DFT results

TaNbMo6 intermetallic (P4/mmm) was studied in HSE06 (remark: without LO-TO splitting), where its highest zone-center phonon frequency equals 272 cm-1. BrH phase III (P = 1 GPa) was studied in LDA (remark: without LO-TO splitting), where its highest zone-center phonon frequency equals 1672 cm-1.